orthorhombic SrCaIr4Ge4 in Cmmm was studied in HSE, where its electronic density of states near the Fermi level (within about 0.2 eV) equals 0.210 states/eV per atom.
Within LDA, cubic CsRbTe in F-43m (remark: doubtful: it includes the strain energy of another functional's geometry) is found to have a ΔEf of -1.0 eV atom⁻¹.
tetragonal Ga6P2As3Sb in P-4m2 ((001) in-plane biaxial strain of +1%) was studied in GFN1-xTB (tight binding), where its energy relative to the unstrained structure equals 1.305 meV per atom and its average of the two in-plane principal stresses (tension taken as positive) equals 0.848 GPa.
monoclinic CsRbH2Te2 in Pm was studied in r²SCAN+SOC, where its mean atomic volume equals 38 Å³ per atom.
Within GGA-PBEsol, triclinic Sr2Al4Te5Se3 in P1 is found to have a mean electronic dielectric constant ε∞ of 7.050 and a n_avg (long-wavelength limit, mean over directions) of 2.655.
hexagonal MoN in P63/mmc (+1.5% [0001] uniaxial strain) was studied in r²SCAN, where its electronic density of states near the Fermi level (within about 0.2 eV) equals 0.353 states/eV per atom, its energy relative to the unstrained structure equals 4.714 meV per atom and its σ (uniaxial, tension positive) equals 10.06 GPa.
tetragonal Hf4GaP in I422 was studied in WC, where its electronic density of states near the Fermi level (within about 0.2 eV) equals 0.415 states/eV per atom.
Within GGA-PBEsol, RbLiCdS2 in P3m1 is found to have an elastic tensor component C13 of 21.06 GPa, an elastic tensor component C33 of 63.42 GPa, an elastic tensor component C44 of 21.78 GPa, a Poisson's ratio νH in the Hill approximation of 0.264, a speed of sound (longitudinal, polycrystalline) of 4.099 km/s and a transverse acoustic velocity vT in polycrystalline form of 2.322 km/s.
tetragonal Rh3Pt3Au2Zn4 in I4/mmm (-2.4% axial strain along [001] at fixed cross-section) was studied in GGA-PBEsol (remark: without LO-TO splitting), where its highest phonon wavenumber at q = 0 (without LO–TO splitting) equals 259 cm-1.
zinc-blende GaSb in F-43m ((111) in-plane biaxial strain of +2.4%) was studied in r²SCAN, where its a-axis length equals 6.210 Å, its ρ_calc equals 5.315 g cm⁻³, its average nearest-neighbor distance ⟨dNN⟩ equals 2.660 Å, its shortest Sb–X distance (X in the first shell) equals 2.660 Å, its longest Sb bond length in the first coordination shell equals 2.699 Å and its (111) out-of-plane strain equals -1.021 %. Measurements on unstrained GaSb (zincblende, F-43m) find a = 6.1 Å (298 K) and a density of 5.614 g/cm³.
Within rVV10, monoclinic Hg4At3Br5 in Cm (remark: doubtful: two programs disagree under rVV10) is found to have a harmonic average of the effective mass of holes over crystal directions of 0.717 m_0.
trigonal ordered In0.5Al0.5N in P3m1 was studied in OFR2, where its mean atomic volume equals 13 Å³ per atom.
trigonal MoHf2C3 in P3m1 was studied in PBEsol+DMFT, where its max. long-lived d moment (PM state) equals 0.239 Bohr magnetons, its largest instantaneous d-shell magnetic moment equals 1.732 Bohr magnetons and its m*/m_band equals 1.084.
Within CAM-B3LYP, tetragonal Mg2GeSiAs4 in I-4 (remark: without LO-TO splitting) is found to have a highest phonon wavenumber at q = 0 (without LO–TO splitting) of 398 cm-1.
Within PET-OMat-S (machine-learned potential), monoclinic PbWO5 in Cm is found to have a mean atomic volume of 16 Å³ per atom.
Within GGA-PBEsol, monoclinic Zn2Sn2As3Sb in C2 ((001) in-plane biaxial strain of -1.6%) is found to have a frequency of the lowest Γ-point optical mode (negative values denote imaginary frequencies) of 50.57 cm-1.
Within HSE, Ti3Pt2PdGa2Al in Amm2 is found to have a calculated energy band gap of 0.0 eV.
Within HSE, monoclinic Au4AgIn in C2/m (-0.8% [001] uniaxial strain) is found to have a calculated energy band gap of 0.0 eV.
orthorhombic NiPt3Co4 in C222 was studied in HSE (remark: doubtful: the cell isn't fully relaxed), where its magnetization M equals 1.3 μB/atom.
orthorhombic TaMoCN in Imm2 was studied in MACE-MPA-0 (machine-learned potential) (remark: without LO-TO splitting), where its highest phonon wavenumber at q = 0 (without LO–TO splitting) equals 492 cm-1.
Within LDA, orthorhombic ordered TlI0.5Cl0.5 in Amm2 (remark: without LO-TO splitting) is found to have a highest phonon wavenumber at q = 0 (without LO–TO splitting) of 113 cm-1.
Within r²SCANh, tetragonal LiCu2PSe4 in I-42m is found to have a calculated lowest direct bandgap of 1.927 eV.
Within HISS, monoclinic HfZrNiS4 in Cm (biaxially strained by +2% in the (001) plane, cell otherwise fixed) is found to have a calculated energy band gap of 1.3 eV.
Within GGA-PBEsol, tetragonal TaSi2C3 in I-4m2 is found to have a resistivity–mean free path product in the basal plane of 13.14 10⁻¹⁶ Ω m², a ρ0 × λ (∥ c) of 32.26 10⁻¹⁶ Ω m², a Poisson's ratio νH in the Hill approximation of 0.330, a speed of sound (longitudinal, polycrystalline) of 6.994 km/s, a transverse acoustic velocity vT in polycrystalline form of 3.521 km/s and a Debye temperature from elastic constants of 519.7 K.